Computed values

1. (100) face of silicon, 2×1 reconstructed and covered with one chlorine per dimer atom, after 5.1 chlorine atoms per square nanometer are swapped for fluorine, recoil ejection of SiF from the surface, SiF with 3 Si-Si bonds to the surface given 8.482 eV of translational energy straight out along the normal, its Si starting 1.93 Å under the highest atom, single run in a 1.18 nm² cell at 0 K: r2SCAN molecular dynamics greatest force pulling the SiF back 4.68 eV/Å, rise of the SiF at the greatest force 1.19 Å, angle of its flight from the normal (as the SiF comes clear) 27 degrees, kinetic energy of its lateral motion (as the SiF comes clear) 0.18 eV, kinetic energy of its rotation and vibration (as the SiF comes clear) 0.09 eV, kinetic energy of the slab (as the SiF comes clear) 0.81 eV